Simulation summary

- a free-standing (110) film of 6 cation layers cut from tetragonal (P42/nmc) HfO2, indexed on a 3.6 × 3.6 × 5.2 Å cell, with 2 HF taken up on each face per 26 Å² cell: HSE06 on r2SCAN+rVV10 geometries (remark: not checked against measurements; it may have no barrier to the lower form; sensitive to the arrangement of H; only metastable; the k-mesh can miss a band edge) two-surface average ionization energy (IE) 8.25 eV, E_vac − E_CBM averaged over both faces 1.83 eV, theoretical electronic band gap (counting any surface states) 6.42 eV
- free-standing (110) slab of tetragonal (P42/nmc) Hf0.5Zr0.5O2 with 6 cation layers, 1 HCl adsorbed on each side of the slab per 26 Å² cell, Hf and Zr on alternating planes, indexed to a 3.6 × 3.6 × 5.2 Å bulk cell: HSE06 on r2SCAN+rVV10 geometries (remark: this method missed its lab check; it may have no barrier to the lower form; sensitive to the arrangement of H; only metastable; the k-mesh can miss a band edge) ionisation energy from the bulk band edge (mean of both faces) 8.48 eV
- unsupported 6-cation-layer (010) slab cleaved from ferroelectric o-ZrO2 (Pca21), polar along c, each face carrying 1 HCl per 27 Å² surface cell: r2SCAN+rVV10 (remark: the same calculation in HSE06 missed its lab check; sensitive to the arrangement of H; the k-mesh can miss a band edge) ionisation energy from the bulk band edge (mean of both faces) 8.28 eV